GaN/a-P0.6Al0.4O2.1 interface / r2SCAN with hybrid band edges (remark: a learned potential made the glass) / VBO (barrier for holes from the semiconductor into the insulator) 2.37 eV
monolayer PbI2 on PtTe2 / r2SCAN+rVV10 with HSE06 band edges (remark: this method failed a lab check: a barrier's change between two contacts, against spectra) / EF − Ev at the interface 2.44 eV
Ta3Mo deposited on a-HfO2 / r2SCAN with HSE06 band edges (remark: a learned potential made the glass; doubtful) / EF − Ev at the interface 4.12 eV
La3Co deposited on a-ZrO2 / r2SCAN with HSE06 band edges (remark: a learned potential made the glass; doubtful) / EF − Ev at the interface 4.39 eV
Re3Sr deposited on a-Al2O3 / r2SCAN with HSE06 band edges (remark: a learned potential made the glass; doubtful) / EF − Ev at the interface 5.13 eV
Ba3Ca deposited on a-HfO2 / r2SCAN with HSE06 band edges (remark: a learned potential made the glass; doubtful) / EF − Ev at the interface 4.65 eV
Hf3Au deposited on a-HfSiO4 / r2SCAN with HSE06 band edges (remark: a learned potential made the glass; doubtful) / EF − Ev at the interface 4.80 eV
Y3Ti deposited on a-HfO2 / r2SCAN with HSE06 band edges (remark: a learned potential made the glass; doubtful) / EF − Ev at the interface 4.53 eV
LaW deposited on a-HfO2 / r2SCAN with HSE06 band edges (remark: a learned potential made the glass; doubtful) / EF − Ev at the interface 4.52 eV
AgY on amorphous HfO2 / r2SCAN with HSE06 band edges (remark: a learned potential made the glass; doubtful) / EF − Ev at the interface 4.52 eV
RuV on amorphous ZrO2 / r2SCAN with HSE06 band edges (remark: a learned potential made the glass; doubtful) / EF − Ev at the interface 3.81 eV
Ru(0001) (P63/mmc) on a Bi2Se3(0001) (R-3m) substrate / r2SCAN+rVV10 with HSE06 band edges (remark: this method failed a lab check: a barrier's change between two metals on one substrate) / EF − Ev at the interface 1.15 eV
ML BiOCl in contact with Sc(10-10) / r2SCAN+rVV10 with HSE06 band edges (remark: the sheet didn't stay whole; this method failed a lab check: a barrier's change between two contacts, against spectra) / EF − Ev at the interface 2.75 eV
CaZr deposited on a-HfSiO4 / r2SCAN with HSE06 band edges (remark: a learned potential made the glass; doubtful) / EF − Ev at the interface 5.02 eV
Fd-3m NdMg2(111) on R-3m Bi2Se3(0001) / r2SCAN+rVV10 with HSE06 band edges (remark: this method failed a lab check: a barrier's change between two metals on one substrate; 4f levels left out) / EF − Ev at the interface 0.730 eV
Ga3Al deposited on a-Al2O3 / r2SCAN with HSE06 band edges (remark: a learned potential made the glass; doubtful) / EF − Ev at the interface 4.51 eV